Computed values

Calculations on the reaction Se-Se + H2 → Se-H + H-Se of one molecule with one Se-Se bond in glassy As2Se3 (lowest obtained in a survey of bonds of the same type) with r2SCAN+rVV10 (remark: barely checked against measurements; a learned potential made the glass; probably about 0.2 eV too low, to judge by coupled cluster on molecules) yield a transition-state energy (relative to the free gas and the empty glass) of 1.32 eV.
Calculations on AlH3 adsorbed on Al-terminated D023-ZrAl3(110) with detailed balance with unit sticking on optB88-vdW//rev-vdW-DF2 (remark: the same calculation in rev-vdW-DF2 missed its lab check on binding energies) yield a log10 of the desorption rate constant in s⁻¹ (200 °C) of -5.2, a log10 of the desorption rate constant in s⁻¹ (300 °C) of -1.4 and a log10 of the desorption rate constant in s⁻¹ (400 °C) of 1.2.
Calculations on the gas-phase protolysis Rh(hfac)(CO)2 + (CH3)3CNH2 → Rh((CH3)3CNH)(CO)2 + Hhfac (Hhfac: hexafluoroacetylacetone (enol), hfac: hexafluoroacetylacetonate) with collision-limit rate theory on r2SCAN-D4//ωB97X-D3(BJ) (remark: the same calculation in ωB97M-V missed its lab check on rates; no saddle was found, and the real rate may be far lower) yield a log10 of an upper bound on the rate constant in cm³ molecule⁻¹ s⁻¹ (100 °C, high-pressure limit) of -28.0, a log10 of an upper bound on the rate constant in cm³ molecule⁻¹ s⁻¹ (200 °C, high-pressure limit) of -23.8, a log10 of an upper bound on the rate constant in cm³ molecule⁻¹ s⁻¹ (300 °C, high-pressure limit) of -21.1 and a log10 of an upper bound on the rate constant in cm³ molecule⁻¹ s⁻¹ (400 °C, high-pressure limit) of -19.2.
Calculations on the band of the Ge-H stretch of GeH bonded to Ge and two Si (one mode per cell) at the reacting site after the step Ge2H6(g) → Ge2H5* + H* (at the two atoms of one dimer (bare Ge and bare Ge)) on clean Si(001)-2×1 (2.4 nm² cell) with rev-vdW-DF2 (remark: not checked against measurements; the product may have lower forms) yield an infrared intensity (per cell, field normal to the surface) of 15 km/mol.
With rev-vdW-DF2 + harmonic transition-state theory, we obtain for inward C diffusion at Mo(100) (1.3 × 10¹⁴ C atoms/cm², from the preferred adsorption site to the preferred site up to 2.15 Å below the surface) (remark: this method missed its lab check) a log10 of the rate constant in s⁻¹ (200 °C) of -27.6, a log10 of the rate constant in s⁻¹ (300 °C) of -20.5 and a log10 of the rate constant in s⁻¹ (400 °C) of -15.5.
With HSE06 on r2SCAN geometries, we obtain for a Zn atom (bonded to 4 O; 3.60 Å from the defect) at interstitial H (charge +1; as a hydroxyl; nearest metals Zn at 2.4 Å, Zn at 2.6 Å, Zn at 3.1 Å, Ga at 3.1 Å and Zn at 3.1 Å) in amorphous ternary oxide containing gallium and zinc in a mole ratio of 1 to 5 (remark: such values missed their lab check; a learned potential made the glass) a quadrupole coupling C_Q of ⁶⁷Zn of 16.0 MHz.
Calculations on the recoil ejection of HfCl from the surface of monoclinic HfO2 (-111) slab, initially bare and then modified by exchanging O for 2 Cl (0.8 per nm²) (outward-normal kick to the whole HfCl group incl. shared ligands, 6 Hf-O and 1 Cl-Hf bonds to the surface, Hf 2.45 Å below the highest atom, 1.31 nm² cell, 0 K) with DFT-r2SCAN yield a mean length of its Hf-O bonds to the surface (before the kick) of 2.13 Å, a length of its Cl-Hf bond to the surface (before the kick) of 2.56 Å, a Hf-Cl bond length within the group (before the kick) of 2.67 Å, a total Bader charge of the group (before the kick) of 1.90 e, a Bader charge of the kicked Hf (before the kick) of 2.59 e and a mean Bader charge of the Hf bonded to it (before the kick) of 2.61 e.
With r2SCAN+rVV10, we obtain for a B1-MgO/B1-ZnO (111) superlattice (2/1 cation-plane stacking, zero stress, P-3m1 symmetry) (remark: not checked against measurements) a mean bond length of Mg of 2.094 Å, a shortest bond of Mg of 2.086 Å, an effective coordination number of Mg of 6, a largest displacement of Mg from its ideal site of 0.01 Å, a mean bond length of Zn of 2.130 Å and a shortest bond of Zn of 2.130 Å.
Calculations on layered hexagonal (held flat) GaN with Ca on 16.7% of the cation sites and Hf on 16.7% of the cation sites (clamped to the wurtzite phase's (0001) plane at -2% biaxial strain, one quasi-random Ga32Ca8Hf8N48 cell) with DFT-r2SCAN (remark: not checked against measurements) yield an energy relative to the wurtzite film of 406.6 meV per formula unit.
With r2SCAN+rVV10 on rescaled rev-vdW-DF2 geometries, we obtain for H replacing one Rh atom at a depth of 3.3 Å in Si-terminated RhSi(011) (MnP structure) (b < a < c setting, H off-centre in the vacancy, vacancy formation included) (remark: the same calculation in rev-vdW-DF2 missed its lab check on pure metals) a substitution energy (H taken from gaseous ½ H2, Rh returned to solid Rh) of 2.93 eV.
With r2SCAN+rVV10, we obtain for the ligand transfer F* + SOCl2 → Cl* + SOFCl, which hands Cl to a top Ga atom (originally bonded to 5 F) on GaF3(01-12) (5-fold-coordinated site) (periodic surface cell, 2.01 nm² in area) (remark: not checked against measurements) an energy of the most strongly bound state found (relative to the separated reactants) of -1.60 eV.
With LC-ωPBE-D3(BJ)/SMD//B3LYP-D4 with no outer waters, we obtain for the reaction of [Pt(OH)4(H2O)2] with C2H5NO2 in water to give [Pt(C2H4NO2)(OH)3(H2O)] and 2 H2O (ligand, in any protonation state: glycinate) (remark: not checked against measurements, and ωB97M-V/SMD's mean absolute error on binding constants is 9.3 log units) a log10 of the equilibrium constant at 25 °C of 18.0.
With ωB97M-V/C-PCM//B3LYP-D4, we obtain for the aqueous cleavage of the Si-O bond of Si(CH3)(OH)2-OSi(OH)3 (a cluster model of a low-k organosilicate) by HF with H3PO4 (3 further explicit waters, etchant at 1 mol/L, its parts already together, associative path) (remark: this method missed its lab check; in ωB97M-V/SMD it lies below a neighboring minimum, so is no barrier from that side) a Gibbs energy of the second transition state relative to the separated reactants (Si-O breaks and H transfer, 25 °C) of 53.4 kJ/mol.
With ωB97X-D3(BJ), we obtain for the product complex of the gas-phase reaction Hf(MeCp)2(CH3)2 + SiH(NH2)3 → HfH(MeCp)(CH3)2 + Si(NH2)3(cyclo[C(CH3)CHCHCHCH]) (singlet; second reactant: a molecular model of a hydride on nitride; surface modeled: silicon nitride) an entropy at 298 K and 1 bar relative to the separated reactants of -188.5 J/(mol K), a Hf-Si distance (additional bond between the two reactants) of 3.11 Å, a Hf-Si Mayer bond order (additional bond between the two reactants) of 0.14, a Hf-N distance (shorter additional bond between the two reactants) of 2.42 Å, a Hf-N Mayer bond order (shorter additional bond between the two reactants) of 0.36 and a Hf-N distance (longer additional bond between the two reactants) of 2.47 Å.
Calculations on the transition state in the aqueous oxidation of the Si-Si bond of SiHF-Si on an edge of a ten-atom cage cut from silicon and capped with H, as on a (100) face (a cluster model of silicon) by H2O2 with HCl (3 further explicit waters, etchant at 1 mol/L, its parts already together, one-step oxidation; at this point: 3 Si-O bonds form, Si-Si breaks, O-O breaks and 2 H transfers) with ωB97M-V/SMD//B3LYP-D4 yield a Si-Si Wiberg bond order (bond to the leaving group) of 0.77, an intrinsic atomic orbital charge on the central Si of 0.88 e and an intrinsic atomic orbital charge on the leaving Si of 0.01 e.
With r2SCAN+rVV10, we obtain for a wurtzite-phase Al0.67Sc0.33N(0001) layer between two molybdenum (110) contacts held at the same potential (8 cation planes thick, ordered alloy with zigzag chains of the rarer cation, bcc Mo strained to fit the film, abrupt single-domain model, with 1/3 N removed for each outermost cation at its top interface, polarized toward the top interface, at the interface that the polarization points toward) (remark: not checked against measurements) an areal density of contacts from the film's Sc to the electrode's Mo of 18.1 per nm², a shortest length of contacts from the film's Sc to the electrode's Mo of 2.73 Å and a mean length of contacts from the film's Sc to the electrode's Mo of 3.43 Å.